DFT results

Electrons in Zn2SeS [P-4m2] was studied in r2SCAN+SOC, where its thermopower at 300 K for a doping level of 1e+18 cm⁻³ equals -264 μV K⁻¹, its thermopower at 300 K for a doping level of 1e+19 cm⁻³ equals -101 μV K⁻¹ and its thermopower at 300 K for a doping level of 1e+20 cm⁻³ equals -27 μV K⁻¹.